Computed values

DFT (r2SCAN) run on rhombohedral ordered Mg0.25Zn0.75CO3 in No. 148, at 300 kelvin finished: 50% thermal conductivity accumulation frequency = 91 cm⁻¹, 90% thermal conductivity accumulation frequency = 233 cm⁻¹
r2SCAN+rVV10 run on rhombohedral MnGe2Se4 in No. 166, at 300 kelvin finished: 50% thermal conductivity accumulation frequency = 65 cm⁻¹, 90% thermal conductivity accumulation frequency = 103 cm⁻¹
DFT (r2SCAN) run on orthorhombic Y2WO6 (yttrium oxytungstate) in No. 19, at 600 kelvin finished: 50% thermal conductivity accumulation frequency = 50 cm⁻¹, 90% thermal conductivity accumulation frequency = 119 cm⁻¹
r2SCAN+U+rVV10 run on CdI2-type vanadium diiodide in No. 164, at 300 kelvin finished: 50% thermal conductivity accumulation frequency = 52 cm⁻¹, 90% thermal conductivity accumulation frequency = 77 cm⁻¹